{"compound": "Os7B3", "space_group": "P6_3mc, no. 186", "method": "the Boltzmann equation for a metal (on r2SCAN's electron-phonon coupling, with PBEsol's spin-orbit correction)", "electron λ_mfp (300 K, r2SCAN, any SOC correction applied) [nm]": 1.3, "phonon contribution to the electrical resistivity at 300 K [micro-ohm cm]": 166.96, "electrical resistivity of a square nanowire 8 nm wide at 300 K (r2SCAN, with any SOC correction) [micro-ohm cm]": 127.1, "electron Drude lifetime τD at T = 300 K from r2SCAN, with spin–orbit correction if any [fs]": 4.1, "resistivity along the most resistive direction divided by that along the least resistive (r²SCAN, any spin-orbit correction included)": 1.83, "ρph(300 K) along the best-conducting direction (r2SCAN, SOC-corrected where applicable) [micro-ohm cm]": 116.41}